Computed values

Compound & System & Theory & Remark & Energy of the segregated solute minus that at its most stable site in bulk Ir [eV] \\
\hline
S diffusion in the Σ9 symmetric tilt grain boundary of fcc Ir with (114) boundary plane and [1$\bar{1}$0] tilt axis & - & DFT-r2SCAN & this method missed its lab check & -1.72 \\
B diffusion along the coincidence interface of Ir(111) with N-terminated TiN(111) & matched at 16:13 surface cells, rotated by 13.9°, TiN strained by 0.8% and 0.8% & DFT-r2SCAN & this method missed its lab check; an idealized interface & -1.68 \\
S diffusion along the coincidence interface between Ir (111) and the O-terminated (0001) face of α-quartz SiO$_2$ & near-coincidence 13:4 cell, rotated through 13.9°, SiO$_2$ layer under -0.4% and -0.4% in-plane strain & RPBE & the same calculation in r2SCAN missed its lab check; an idealized interface & -2.88 \\
C diffusion along the coincidence interface of Ir(111) with Ta-terminated WC-type TaN(0001) & near-coincidence 16:13 cell, rotated through 13.9°, TaN layer under 2.7% and 2.7% in-plane strain & DFT-r2SCAN & this method missed its lab check; an idealized interface & -2.22 \\